Relaxed structures from a DFT study of Ge on Zn's site in ZnSe (F-43m)

They can include metastable forms and reference structures, such as a clean host or a free molecule. Learned potentials proposed many of the starting structures, and made any amorphous part.

A periodic cell (GeSe128Zn127, charge +2), relaxed in DD-r2SCAN (15.6% exact exchange):
256
Lattice="-11.328 11.328 11.328 11.328 -11.328 11.328 11.328 11.328 -11.328" pbc="T T T"
Se 9.914 9.924 -9.91
Zn 11.323 8.509 -8.501
Zn 8.492 11.341 -8.492
Se 7.082 9.916 -7.076
Se 12.74 9.908 -7.083
Se 7.079 15.573 -7.079
Zn 11.323 5.659 -5.65
Zn 8.491 8.496 -5.664
Zn 14.152 8.488 -5.671
Zn 5.662 11.333 -5.658
Zn 11.322 11.326 -5.669
Zn 5.643 5.685 -5.634
Se 12.74 7.076 -4.252
Se 9.913 9.905 -4.254
Se 4.252 15.574 -4.251
Se 4.244 4.246 -4.243
Se 9.914 4.25 -4.235
Se 7.082 7.083 -4.243
Se 4.244 9.915 -4.244
Se 7.083 12.743 -4.249
Zn 2.862 17.013 -2.853
Zn 5.66 2.836 -2.818
Zn 11.332 2.828 -2.818
Zn 2.826 5.665 -2.826
Zn 8.492 5.668 -2.818
Zn 14.154 5.658 -2.833
Zn 5.662 8.501 -2.826
Zn 11.322 8.49 -2.833
Zn 2.845 11.333 -2.827
Zn 8.496 11.323 -2.836
Zn 5.677 14.164 -2.836
Se 4.247 1.415 -1.413
Se 9.914 1.413 -1.412
Se 15.575 1.419 -1.417
Se 1.417 4.245 -1.417
Se 12.745 4.249 -1.413
Se 18.405 4.244 -1.418
Se 7.077 4.25 -1.412
Se 4.241 7.086 -1.417
Se 9.913 7.081 -1.413
Se 15.572 7.075 -1.414
Se 7.083 9.911 -1.417
Se 12.739 9.908 -1.414
Se 4.26 12.742 -1.418
Se 9.908 12.741 -1.418
Se 1.443 15.577 -1.417
Zn 0.004 0.013 -0.004
Zn 16.988 0.013 0.004
Zn 2.832 2.832 0
Zn 8.496 2.832 0
Zn 14.16 2.832 0
Zn 0.004 5.65 0.004
Zn 5.659 5.668 0
Zn 11.332 5.668 0
Zn 16.988 5.65 -0.004
Zn 2.832 8.496 0.005
Zn 8.496 8.496 0
Zn 5.677 11.324 0.004
Zn 11.314 11.324 -0.004
Zn 2.878 14.16 0
Zn 0.052 11.275 0.084
Se 15.572 -1.412 1.414
Se 1.417 1.419 1.417
Se 7.077 1.413 1.412
Se 12.745 1.415 1.413
Se 18.405 1.42 1.419
Se -1.414 4.244 1.419
Se 4.247 4.249 1.413
Se 15.575 4.245 1.417
Se 9.914 4.25 1.412
Se 1.419 7.075 1.414
Se 7.079 7.081 1.413
Se 12.75 7.086 1.418
Se -1.415 9.885 1.417
Se 4.252 9.908 1.414
Se 9.909 9.911 1.417
Se 1.443 12.743 1.417
Se 7.084 12.741 1.419
Se 4.26 15.578 1.418
Se 1.4 18.392 1.419
Zn 11.322 -2.827 2.834
Zn 2.826 -0.002 2.827
Zn 8.492 -0.004 2.819
Zn 14.154 0.005 2.834
Zn 0.004 2.832 2.837
Zn 5.66 2.828 2.819
Zn 11.332 2.836 2.819
Zn 16.987 2.832 2.837
Zn -2.828 5.65 2.836
Zn 2.837 5.658 2.834
Zn 8.5 5.668 2.819
Zn 14.165 5.665 2.827
Zn 5.669 8.49 2.834
Zn 11.329 8.501 2.827
Zn 8.496 11.323 2.837
Zn 5.677 14.156 2.836
Zn 2.845 16.987 2.827
Zn 16.971 -2.802 2.853
Zn 0.021 8.466 2.853
Zn -2.749 11.275 2.885
Zn 2.862 11.307 2.853
Zn 0.052 14.076 2.885
Se 7.082 -1.42 4.244
Se -1.415 1.419 4.249
Se 4.244 1.418 4.244
Se 9.914 1.414 4.236
Se 7.078 4.25 4.236
Se 12.747 4.246 4.244
Se 9.91 7.083 4.244
Se 9.909 12.743 4.249
Se 1.4 15.578 4.232
Se -1.414 18.392 4.232
Se 4.244 18.404 4.245
Se 9.913 -4.242 4.255
Se 15.572 -4.244 4.252
Se 12.74 -1.413 4.252
Se 15.569 1.414 4.255
Se 1.422 4.25 4.255
Se -1.418 7.075 4.252
Se 4.251 7.076 4.252
Se 1.42 9.908 4.252
Se 7.078 9.905 4.255
Se -1.415 12.743 4.275
Se 4.252 12.746 4.252
Se -4.249 15.577 4.275
Zn 5.643 -0.021 5.634
Zn 8.496 2.832 5.619
Zn 11.349 5.685 5.634
Zn 11.322 -5.663 5.67
Zn 8.491 -2.832 5.664
Zn 14.152 -2.825 5.672
Zn 11.323 0.005 5.651
Zn -2.832 2.832 5.664
Zn 2.832 2.828 5.664
Zn 14.16 2.836 5.664
Zn -5.659 5.665 5.659
Zn 0.001 5.658 5.67
Zn 5.669 5.659 5.651
Zn -2.828 8.496 5.664
Zn 2.839 8.488 5.672
Zn 8.5 8.496 5.664
Zn -5.659 11.333 5.678
Zn 0.021 11.307 5.694
Zn 5.669 11.326 5.67
Zn -2.832 14.16 5.71
Zn 2.832 14.155 5.664
Zn 5.662 16.986 5.659
Se 7.082 -4.253 7.077
Se 12.74 -4.244 7.084
Se 4.244 -1.42 7.076
Se 9.914 -1.4 7.096
Se 1.411 1.418 7.077
Se 7.079 1.415 7.053
Se 12.728 1.413 7.096
Se -1.419 4.249 7.079
Se 9.913 4.249 7.053
Se 4.264 4.25 7.096
Se -4.25 7.086 7.074
Se 1.42 7.076 7.084
Se 7.077 7.064 7.096
Se 12.748 7.084 7.076
Se -7.077 9.915 7.076
Se -1.418 9.908 7.085
Se 4.251 9.908 7.084
Se 9.91 9.916 7.077
Se -4.25 12.742 7.092
Se 1.419 12.746 7.085
Se 7.079 12.747 7.079
Se 4.241 15.577 7.074
Zn 8.413 -0.052 8.444
Zn 5.611 2.749 8.444
Zn 11.38 2.915 8.444
Zn 8.579 5.716 8.444
Zn 8.492 -5.678 8.492
Zn 5.643 -2.862 8.475
Zn 11.323 -2.846 8.501
Zn 2.802 -0.021 8.475
Zn -0.014 2.828 8.492
Zn -2.832 5.668 8.492
Zn 2.818 5.659 8.501
Zn -5.659 8.501 8.495
Zn 0.001 8.49 8.502
Zn 5.669 8.509 8.501
Zn 11.349 8.526 8.475
Zn -8.491 11.333 8.495
Zn -2.828 11.324 8.51
Zn 2.837 11.326 8.502
Zn 8.5 11.341 8.492
Zn 5.659 14.16 8.492
Se 9.914 -9.908 9.91
Se 9.914 -4.26 9.91
Se 7.079 -1.443 9.911
Se 12.728 -1.4 9.91
Se 4.221 1.415 9.911
Se 9.876 1.452 9.948
Se 1.404 4.25 9.91
Se 7.116 4.212 9.948
Se -4.244 4.25 9.91
Se -7.076 7.084 9.914
Se -1.419 7.081 9.911
Se 4.264 7.064 9.91
Se 9.913 7.107 9.911
Se -9.909 9.916 9.914
Se -4.249 9.911 9.915
Se 1.422 9.905 9.91
Se 7.078 9.924 9.91
Zn 5.611 -0.052 11.245
Zn 11.38 5.716 11.245
Zn 8.496 -8.496 11.328
Zn 8.496 -2.878 11.328
Zn 2.832 -2.832 11.324
Zn -2.832 2.832 11.328
Zn 2.786 2.832 11.328
Ge 8.496 2.832 11.328
Zn -5.651 5.668 11.324
Zn -0.014 5.668 11.332
Zn -8.496 8.496 11.324
Zn -2.832 8.496 11.328
Zn 2.832 8.496 11.333
Zn 8.496 8.542 11.328
Zn -5.669 11.323 11.328
Zn 0.004 11.323 11.328
Zn 5.611 5.716 11.412
Se 7.078 -4.26 12.746
Se 4.264 -1.4 12.747
Se 1.404 1.414 12.746
Se 7.115 1.452 12.709
Se 4.221 4.249 12.745
Se 9.876 4.212 12.709
Se -1.42 4.25 12.747
Se -4.245 7.081 12.745
Se 1.411 7.084 12.742
Se 7.079 7.107 12.745
Se -7.087 9.905 12.746
Se -1.415 9.911 12.741
Zn 5.669 -2.846 14.155
Zn 2.818 0.005 14.155
Zn -0.014 2.836 14.164
Zn 5.611 2.915 14.213
Zn -2.832 5.668 14.165
Zn 2.802 5.685 14.181
Zn 8.412 5.716 14.213
Zn -5.666 8.49 14.155
Se 4.251 -4.244 15.573
Se 1.42 -1.413 15.573
Se 7.077 -1.4 15.56
Se 4.264 1.413 15.56
Se -4.245 4.249 15.577
Se 1.411 4.246 15.58
Zn 2.839 -2.825 16.985
Zn 0.001 0.005 16.987
Zn -2.832 2.832 16.992
Zn 2.832 2.836 16.992
Se 1.422 1.414 18.402
Se -1.415 4.245 18.407
Zn 0.004 2.832 19.82

A periodic cell (GeSe128Zn127, charge +1, net moment 1 μB), relaxed in DD-r2SCAN (15.6% exact exchange):
256
Lattice="-11.328 11.328 11.328 11.328 -11.328 11.328 11.328 11.328 -11.328" pbc="T T T"
Se 9.913 9.917 -9.911
Zn 11.328 8.507 -8.495
Zn 8.494 11.334 -8.494
Se 9.917 7.088 -7.072
Se 7.081 9.914 -7.078
Zn 11.328 5.664 -5.652
Zn 8.492 8.505 -5.655
Zn 14.157 8.494 -5.666
Zn 5.664 11.331 -5.662
Zn 11.324 11.329 -5.665
Zn 5.654 5.674 -5.649
Se 4.246 4.247 -4.246
Se 9.913 4.249 -4.243
Se 15.578 4.249 -4.245
Se 7.081 7.081 -4.245
Se 12.745 7.081 -4.246
Se 4.249 9.911 -4.249
Se 9.913 9.914 -4.245
Se 7.081 12.744 -4.248
Se 4.25 15.575 -4.249
Zn 5.662 2.834 -2.826
Zn 11.329 2.83 -2.826
Zn 16.993 2.831 -2.831
Zn 2.83 5.663 -2.829
Zn 8.494 5.666 -2.826
Zn 14.158 5.661 -2.831
Zn 5.664 8.498 -2.829
Zn 11.324 8.494 -2.831
Zn 2.843 11.328 -2.832
Zn 8.495 11.329 -2.831
Zn 5.669 14.162 -2.834
Zn 2.846 17.002 -2.842
Se 4.248 1.416 -1.415
Se 9.911 1.416 -1.415
Se 15.576 1.417 -1.416
Se 1.416 4.247 -1.416
Se 7.08 4.248 -1.415
Se 12.744 4.248 -1.415
Se 4.25 7.077 -1.417
Se 9.912 7.08 -1.415
Se 15.574 7.078 -1.415
Se 1.424 9.904 -1.422
Se 7.081 9.912 -1.416
Se 12.741 9.911 -1.415
Se 4.252 12.743 -1.417
Se 1.428 15.577 -1.417
Zn 0.001 0.006 -0.001
Zn 5.665 0.001 -0.001
Zn 11.326 0.001 0.001
Zn 16.99 0.006 0.002
Zn 2.832 2.832 0
Zn 8.496 2.832 0
Zn 14.16 2.832 0
Zn 0.001 5.658 0.002
Zn 5.665 5.663 0.001
Zn 11.326 5.663 -0.001
Zn 16.99 5.658 -0.001
Zn 2.841 8.487 0.003
Zn 8.496 8.496 0
Zn 14.15 8.487 -0.003
Zn 0.045 11.283 0.038
Zn 5.669 11.326 0.002
Zn 11.322 11.326 -0.001
Zn 2.853 14.16 0
Zn 0.045 17.037 -0.037
Se 4.25 -1.413 1.418
Se 9.912 -1.416 1.415
Se 15.574 -1.414 1.415
Se 1.416 1.417 1.416
Se 7.08 1.416 1.415
Se 12.744 1.416 1.415
Se 18.408 1.417 1.416
Se -1.417 4.247 1.416
Se 4.248 4.248 1.415
Se 9.911 4.248 1.415
Se 15.575 4.247 1.416
Se 1.417 7.078 1.415
Se 7.08 7.08 1.415
Se 12.741 7.078 1.417
Se -1.416 9.9 1.417
Se 4.25 9.91 1.415
Se 9.911 9.912 1.416
Se 1.428 12.743 1.417
Se 7.08 12.744 1.416
Se 4.252 15.577 1.417
Se 1.423 18.416 1.422
Se -1.366 15.626 1.466
Zn 11.324 -2.83 2.831
Zn 16.982 -2.817 2.842
Zn 2.83 0.001 2.829
Zn 8.494 -0.002 2.826
Zn 14.158 0.003 2.831
Zn -0.002 2.831 2.831
Zn 5.662 2.83 2.826
Zn 11.329 2.834 2.826
Zn 16.993 2.833 2.831
Zn -2.831 5.658 2.834
Zn 2.833 5.661 2.831
Zn 8.497 5.666 2.826
Zn 14.161 5.663 2.829
Zn 0.01 8.481 2.842
Zn 5.667 8.494 2.831
Zn 11.327 8.497 2.829
Zn 2.846 11.318 2.842
Zn 8.496 11.329 2.831
Zn 5.669 14.158 2.834
Zn 2.843 16.992 2.833
Zn -2.795 11.283 2.877
Zn 0.045 14.122 2.877
Zn -2.87 17.037 2.877
Se 4.249 -4.247 4.249
Se 15.575 -4.247 4.249
Se 1.417 -1.414 4.249
Se 7.081 -1.417 4.246
Se 12.745 -1.417 4.246
Se -1.416 1.417 4.248
Se 4.246 1.417 4.246
Se 9.913 1.415 4.243
Se 15.578 1.415 4.246
Se -4.248 4.247 4.248
Se 1.413 4.249 4.246
Se 7.079 4.249 4.243
Se 12.745 4.247 4.246
Se -1.418 7.078 4.25
Se 4.247 7.081 4.246
Se 9.91 7.081 4.246
Se 15.575 7.078 4.249
Se 1.417 9.911 4.249
Se 7.078 9.914 4.246
Se 12.742 9.911 4.249
Se 4.25 12.745 4.25
Se -4.254 9.904 4.256
Se -1.416 12.743 4.26
Se -4.249 15.577 4.26
Se 1.423 15.582 4.256
Zn 5.654 -0.01 5.649
Zn 8.496 2.832 5.643
Zn 11.338 5.674 5.649
Zn 11.324 -5.665 5.666
Zn 8.492 -2.841 5.655
Zn 14.157 -2.83 5.666
Zn 11.328 0 5.653
Zn -2.832 2.832 5.664
Zn 2.822 2.829 5.655
Zn 14.169 2.835 5.655
Zn -5.661 5.663 5.663
Zn -0.001 5.661 5.666
Zn 5.663 5.664 5.653
Zn -2.829 8.487 5.673
Zn 2.834 8.494 5.666
Zn 8.499 8.505 5.655
Zn -5.665 11.328 5.675
Zn 0.01 11.318 5.679
Zn 5.667 11.329 5.666
Zn -2.832 14.16 5.686
Zn 2.841 14.157 5.673
Zn 5.664 16.989 5.663
Se 9.912 -7.081 7.08
Se 7.081 -4.25 7.079
Se 12.745 -4.25 7.079
Se 4.247 -1.417 7.079
Se 9.918 -1.424 7.072
Se 1.413 1.417 7.079
Se 7.079 1.415 7.068
Se 12.751 1.41 7.072
Se -1.417 4.248 7.08
Se 9.912 4.249 7.068
Se 4.24 4.254 7.072
Se -4.25 7.077 7.083
Se 1.414 7.081 7.079
Se 7.074 7.088 7.072
Se 12.745 7.081 7.079
Se -7.081 9.911 7.082
Se -1.418 9.91 7.082
Se 4.247 9.914 7.079
Se 9.91 9.914 7.079
Se -4.249 12.743 7.085
Se 1.417 12.745 7.082
Se 7.08 12.745 7.08
Zn 11.326 -8.495 8.497
Zn 8.494 -5.67 8.494
Zn 5.654 -2.847 8.486
Zn 11.328 -2.843 8.496
Zn 2.817 -0.01 8.486
Zn 8.458 -0.045 8.451
Zn -0.006 2.83 8.494
Zn 5.618 2.795 8.451
Zn 11.373 2.87 8.451
Zn -2.832 5.663 8.497
Zn 2.82 5.664 8.496
Zn 8.533 5.709 8.451
Zn -5.661 8.497 8.497
Zn -0.001 8.494 8.499
Zn 5.663 8.507 8.496
Zn 11.338 8.511 8.486
Zn -8.495 11.331 8.497
Zn -2.831 11.326 8.502
Zn 2.833 11.329 8.499
Zn 8.497 11.334 8.494
Se 9.911 -9.911 9.912
Se 7.08 -7.081 9.912
Se 9.913 -4.253 9.911
Se 7.079 -1.428 9.911
Se -1.417 1.416 9.912
Se 4.236 1.415 9.911
Se 9.962 1.366 9.862
Se -4.248 4.248 9.912
Se 1.411 4.249 9.911
Se 7.03 4.298 9.862
Se -7.078 7.081 9.913
Se -1.417 7.08 9.912
Se 4.24 7.088 9.906
Se 9.912 7.092 9.911
Se -9.911 9.914 9.913
Se -4.248 9.912 9.913
Se 1.413 9.914 9.911
Se 7.079 9.917 9.911
Zn 8.496 -8.496 11.328
Zn 8.496 -2.853 11.328
Zn 5.618 -0.045 11.291
Zn -2.832 2.832 11.328
Zn 2.81 2.832 11.328
Ge 8.496 2.832 11.328
Zn -5.658 5.666 11.327
Zn -0.006 5.666 11.33
Zn -8.487 8.505 11.325
Zn -2.832 8.496 11.328
Zn 2.823 8.505 11.331
Zn 8.496 8.517 11.328
Zn 5.618 5.709 11.366
Se 7.079 -4.253 12.745
Se 4.24 -1.424 12.75
Se 1.411 1.415 12.745
Se -1.417 4.248 12.744
Se 4.236 4.249 12.745
Se -4.247 7.08 12.744
Se 1.413 7.081 12.743
Se 7.079 7.092 12.745
Se 7.03 1.366 12.794
Zn 5.663 -2.843 14.16
Zn 2.82 0 14.16
Zn -0.006 2.834 14.162
Zn 5.618 2.87 14.205
Zn -2.833 5.663 14.159
Zn 2.817 5.674 14.17
Zn -5.664 8.494 14.157
Se -1.417 1.416 15.576
Se 4.24 1.41 15.584
Se -4.247 4.248 15.576
Se 1.413 4.247 15.578
Se -1.415 7.078 15.574
Zn 2.834 -2.83 16.99
Zn -0.001 0.003 16.991
Zn -2.832 2.832 16.992
Zn 2.822 2.835 17.001
Se 1.413 1.415 18.411

A periodic cell (GeSe128Zn127), relaxed in DD-r2SCAN (15.6% exact exchange):
256
Lattice="-11.328 11.328 11.328 11.328 -11.328 11.328 11.328 11.328 -11.328" pbc="T T T"
Se 9.784 9.785 -9.785
Zn 11.328 8.449 -8.449
Zn 8.449 11.328 -8.449
Se 9.902 7.046 -7.045
Se 7.045 9.903 -7.045
Zn 5.661 5.662 -5.661
Zn 8.49 8.49 -5.656
Zn 11.33 5.643 -5.643
Zn 5.643 11.33 -5.643
Se 15.568 4.253 -4.253
Se 4.252 15.568 -4.253
Se 4.246 4.246 -4.246
Se 9.91 4.235 -4.235
Se 7.075 7.075 -4.24
Se 12.743 7.079 -4.246
Se 4.234 9.911 -4.235
Se 9.911 9.911 -4.25
Se 7.079 12.743 -4.246
Zn 5.666 2.833 -2.833
Zn 11.329 2.824 -2.824
Zn 16.983 2.838 -2.837
Zn 2.832 5.667 -2.833
Zn 8.497 5.662 -2.829
Zn 14.157 5.666 -2.83
Zn 5.662 8.497 -2.829
Zn 11.327 8.496 -2.833
Zn 2.823 11.33 -2.824
Zn 8.496 11.327 -2.833
Zn 5.665 14.157 -2.83
Zn 2.837 16.984 -2.837
Se 4.248 1.418 -1.417
Se 9.909 1.413 -1.412
Se 15.577 1.417 -1.416
Se 1.417 4.249 -1.417
Se 7.081 4.248 -1.415
Se 12.744 4.247 -1.414
Se 4.248 7.081 -1.415
Se 9.913 7.081 -1.416
Se 1.412 9.909 -1.412
Se 7.08 9.914 -1.416
Se 4.246 12.744 -1.414
Se 1.416 15.578 -1.416
Ge 0 0 0
Zn 5.663 0 0
Zn 11.327 0 0
Zn 16.991 0 0
Zn 8.494 2.832 0.001
Zn 14.161 2.832 0
Zn 2.878 2.879 0
Zn -0.001 5.664 0
Zn 5.684 5.685 -0.002
Zn 11.327 5.664 0
Zn 2.831 8.494 0.001
Zn 8.504 8.504 -0.002
Zn -0.001 11.328 0
Zn 5.663 11.328 0
Zn 2.831 14.161 0
Zn -0.001 16.992 0
Se 4.249 -1.418 1.418
Se 9.909 -1.413 1.413
Se 15.577 -1.417 1.417
Se 7.077 1.417 1.417
Se 12.746 1.412 1.413
Se 18.406 1.418 1.418
Se -1.418 4.249 1.418
Se 9.911 4.247 1.415
Se 15.574 4.249 1.416
Se 4.282 4.283 1.425
Se 1.416 7.078 1.417
Se 7.092 7.093 1.417
Se 12.742 7.081 1.417
Se -1.413 9.909 1.413
Se 4.246 9.911 1.415
Se 9.915 9.915 1.419
Se 1.412 12.746 1.413
Se 7.08 12.742 1.417
Se -1.417 15.578 1.417
Se 4.248 15.574 1.416
Se 1.417 18.407 1.418
Se 1.543 1.544 1.544
Zn 5.666 -2.833 2.833
Zn 11.329 -2.824 2.824
Zn 16.983 -2.838 2.838
Zn 8.494 0 2.832
Zn 14.161 -0.001 2.832
Zn 5.672 2.838 2.838
Zn 11.325 2.824 2.824
Zn 16.988 2.833 2.833
Zn -2.834 5.667 2.833
Zn 2.837 5.672 2.838
Zn 8.498 5.666 2.831
Zn 14.158 5.662 2.83
Zn 0 8.494 2.832
Zn 5.665 8.498 2.831
Zn 11.328 8.496 2.834
Zn -2.824 11.33 2.824
Zn 2.823 11.326 2.824
Zn 8.496 11.328 2.834
Zn -0.001 14.161 2.832
Zn 5.662 14.158 2.83
Zn -2.838 16.984 2.838
Zn 2.832 16.989 2.833
Zn 2.878 0 2.879
Zn -0.001 2.879 2.879
Se 4.246 -4.246 4.247
Se 9.91 -4.235 4.235
Se 1.417 -1.418 4.249
Se 7.081 -1.416 4.249
Se 12.744 -1.414 4.247
Se -1.418 1.418 4.25
Se 9.911 1.414 4.247
Se 15.574 1.415 4.249
Se -4.247 4.246 4.247
Se 12.745 4.235 4.235
Se -1.416 7.081 4.249
Se 9.912 7.079 4.247
Se -4.235 9.911 4.235
Se 1.414 9.911 4.247
Se 7.079 9.912 4.247
Se -1.415 12.745 4.247
Se 4.234 12.745 4.235
Se 1.415 15.574 4.249
Se 15.568 -4.253 4.253
Se 4.282 1.425 4.283
Se 1.425 4.283 4.283
Se 7.087 4.253 4.253
Se 4.252 7.087 4.253
Se -4.253 15.569 4.253
Zn 11.33 -5.643 5.643
Zn 11.325 5.643 5.643
Zn -5.644 11.33 5.643
Zn 5.642 11.326 5.643
Zn 5.661 -5.662 5.662
Zn 2.832 -2.833 5.667
Zn 8.497 -2.83 5.663
Zn 14.157 -2.831 5.666
Zn -0.001 0 5.664
Zn 5.684 -0.002 5.685
Zn 11.327 0 5.664
Zn -2.834 2.833 5.667
Zn 2.837 2.837 5.672
Zn 8.498 2.83 5.666
Zn 14.158 2.829 5.663
Zn -5.662 5.662 5.662
Zn -0.003 5.685 5.685
Zn 5.666 5.666 5.666
Zn -2.83 8.497 5.663
Zn 2.83 8.498 5.666
Zn 8.494 8.495 5.661
Zn -0.001 11.328 5.664
Zn -2.831 14.157 5.666
Zn 2.829 14.158 5.663
Se 9.902 -7.045 7.046
Se 12.752 7.045 7.045
Se -7.046 9.903 7.046
Se 7.045 12.753 7.046
Se 7.074 -4.241 7.075
Se 12.743 -4.247 7.08
Se 4.248 -1.416 7.082
Se 9.913 -1.417 7.081
Se 1.416 1.417 7.078
Se 7.093 1.417 7.093
Se 12.742 1.417 7.081
Se -1.416 4.248 7.082
Se 9.912 4.247 7.08
Se 4.252 4.253 7.088
Se -4.241 7.075 7.075
Se 1.417 7.093 7.093
Se 7.081 7.082 7.082
Se -1.417 9.914 7.081
Se 4.246 9.912 7.08
Se 9.91 9.91 7.079
Se -4.247 12.743 7.08
Se 1.416 12.742 7.081
Zn 11.327 -8.449 8.45
Zn 11.327 8.449 8.449
Zn -8.45 11.328 8.449
Zn 8.448 11.328 8.449
Zn 8.49 -5.656 8.491
Zn 5.662 -2.83 8.498
Zn 11.327 -2.834 8.497
Zn 2.831 0 8.495
Zn 8.504 -0.002 8.504
Zn 0 2.832 8.495
Zn 5.665 2.831 8.499
Zn 11.328 2.833 8.496
Zn -2.83 5.662 8.498
Zn 2.83 5.666 8.499
Zn 8.494 5.661 8.495
Zn -5.656 8.49 8.491
Zn -0.003 8.504 8.505
Zn 5.66 8.495 8.495
Zn -2.834 11.327 8.497
Zn 2.833 11.328 8.497
Se 9.783 -9.784 9.785
Se -9.785 9.784 9.784
Se 7.045 -7.045 9.903
Se 9.911 -4.25 9.912
Se 4.234 -4.235 9.911
Se 1.412 -1.413 9.91
Se 7.08 -1.417 9.914
Se -1.413 1.412 9.91
Se 4.246 1.414 9.912
Se 9.915 1.418 9.916
Se -4.235 4.235 9.911
Se 1.414 4.247 9.912
Se 7.079 4.246 9.913
Se -7.046 7.045 9.903
Se -1.417 7.081 9.914
Se 4.246 7.079 9.913
Se 9.91 7.079 9.911
Se -4.251 9.911 9.911
Se 1.418 9.915 9.916
Se 7.078 9.91 9.911
Zn 8.448 -8.449 11.329
Zn 5.642 -5.643 11.331
Zn 2.823 -2.824 11.33
Zn 8.496 -2.834 11.328
Zn -0.001 0 11.328
Zn 5.663 0 11.328
Zn -2.824 2.824 11.33
Zn 2.823 2.824 11.326
Zn 8.496 2.833 11.329
Zn -5.644 5.643 11.331
Zn 5.643 5.643 11.326
Zn -0.001 5.664 11.328
Zn -8.45 8.449 11.328
Zn 8.449 8.449 11.328
Zn -2.834 8.496 11.328
Zn 2.833 8.496 11.329
Se 7.079 -4.247 12.744
Se 4.246 -1.414 12.745
Se 1.412 1.412 12.747
Se 7.08 1.417 12.743
Se -1.415 4.247 12.745
Se 4.234 4.235 12.745
Se -4.247 7.079 12.744
Se 1.416 7.081 12.743
Se 7.045 7.046 12.753
Zn 5.665 -2.831 14.158
Zn 2.831 -0.001 14.162
Zn -0.001 2.832 14.162
Zn 5.662 2.829 14.159
Zn -2.831 5.666 14.158
Zn 2.829 5.662 14.159
Se 4.252 -4.253 15.569
Se 1.416 -1.417 15.578
Se -1.417 1.417 15.578
Se 4.248 1.415 15.575
Se 1.415 4.248 15.575
Se -4.253 4.253 15.569
Zn 2.837 -2.838 16.984
Zn -0.001 0 16.992
Zn -2.838 2.838 16.984
Zn 2.832 2.833 16.989
Se 1.417 1.418 18.407
